{"formula": "(10-10)-oriented wurtzite Si0.5Ge0.5 surface", "case": "slab thickness 6.8 Å, H-passivated", "xc": "PBE", "calculated minimum direct band gap [eV]": 1.080}
{"formula": "MoCaBa2O6", "sg": "I4/m", "case": "F replacing O (6-fold site), 16.7% F doping", "xc": "TPSS", "net magnetic moment of the simulation cell (spin only) [μB]": 1, "largest single-site spin moment (m_max) [μB]": 0.751}
{"formula": "Lu2SO2", "sg": "Ima2", "xc": "r2SCAN", "mean atomic volume [A^3/atom]": 16}
{"formula": "SnZrBa2O6", "sg": "Fm-3m", "xc": "MACE-MPA-0 (machine-learned potential)", "Voigt–Reuss–Hill shear modulus [GPa]": 83.54, "E_Hill [GPa]": 209.2, "ΔE_mix vs. Pm-3m BaZrO3 and Pm-3m BaSnO3 [meV/atom]": -26.53, "VRH Poisson's ratio": 0.252, "longitudinal sound velocity v_l (polycrystalline) [km/s]": 6.263, "polycrystalline transverse sound velocity [km/s]": 3.606}